Computed values

At the r2SCAN level, zinc and tungsten co-doped Hf$_{0.5}$Zr$_{0.5}$O$_{2}$, monoclinic P21/c polymorph, 3.12% and 3.12% of cation sites respectively (stress-free, one quasi-random Hf15Zr15ZnWO64 cell) (remark: not checked against measurements) shows an average high-frequency dielectric constant ε$_{∞}$ of 4.77.

According to PBEsol, polar orthorhombic (Pca21) HfO2 with La on 6.25% of the cation sites and V on 6.25% of the cation sites (stress-free, one quasi-random Hf28La2V2O64 cell) (remark: not checked against measurements) has an average high-frequency dielectric constant ε$_{∞}$ of 5.37.

According to HSE06, strontium and tantalum co-doped ZrO$_{2}$, monoclinic P21/c polymorph, 6.25% and 12.5% of cation sites respectively (stress-free, one quasi-random Zr26Ta4Sr2O64 cell) (remark: not checked against measurements) has an average high-frequency dielectric constant ε$_{∞}$ of 4.52.

At the PBEsol level, lanthanum and molybdenum co-doped ZrO$_{2}$, monoclinic P21/c polymorph, 12.5% and 6.25% of cation sites respectively (stress-free, one quasi-random Zr26La4Mo2O64 cell) (remark: not checked against measurements; the monoclinic phase is strongly distorted) shows an average high-frequency dielectric constant ε$_{∞}$ of 5.43.